Calculated properties

Formula; Symmetry; Functional; Remark; Electron effective mass [electron masses]
Hf1 Pt2 S6; C2/m; optB88-vdW; doubtful; 0.81